DFT results

RbGeCl3 in Pna21 was studied in at 0 K, r²SCAN, where its largest clamped Pockels coefficient r equals 15.85 pm/V, its largest clamped n³r equals 87.7 pm/V and its clamped n³r over the permittivity along the field in the best direction equals 11.11 pm/V.

Within at 0 K, r²SCAN, AgInSiS₄ in I4̄, #82 is found to have a largest clamped Pockels coefficient r of 6.07 pm/V, a largest clamped n³r of 76.5 pm/V and a clamped n³r over the permittivity along the field in the best direction of 8.80 pm/V.

Within at 0 K, r²SCAN+rVV10, SbAs3S6 in Pc is found to have a largest clamped Pockels coefficient r of 3.71 pm/V, a largest clamped n³r of 74.4 pm/V and a clamped n³r over the permittivity along the field in the best direction of 6.47 pm/V.